First-principles data

Calculations on Cs2PbSnI3Cl3 (Pmmm, no. 47) with TPSS (remark: doubtful: it includes the strain energy of another functional's geometry) yield an energy of mixing from Cs2PbSnCl6 and Cs2PbSnI6 in the P4/mmm structure of 33.53 meV/atom.